DFT results

HSE06 gives C on O's site next to Ti on Hf's site in HfO2 (Pca21) (charge +1, spin 1/2, on the O site with 3 Hf at a mean 2.10 Å, about C1 symmetry, nucleus: O with 1 C at 1.41 Å, 2 Hf at 2.18 to 2.42 Å and 1 Ti at 2.20 Å, 1.41 Å from the atom with the most spin) (remark: this charge is never the stable one; the electron may be partly the host's own) a net p spin on the atom (in its PAW sphere) of 0.058 electrons.